* hexagonal NaBaSb in P6̄2m: r2SCAN, harmonic minimum optical phonon frequency at q = 0 (r2SCAN, imaginary given as negative) 65 1/cm, maximum Γ-point phonon frequency ω_max (r²SCAN, no non-analytic term correction) 174 1/cm, lowest cell-doubling phonon frequency (r2SCAN, negative if imaginary) 35 1/cm, r2SCAN imaginary soft-mode frequency (most negative value, 0 if none) 0 1/cm, highest r2SCAN phonon frequency 177 1/cm, mode-averaged phonon frequency ω_avg from the r2SCAN meta-GGA 101 1/cm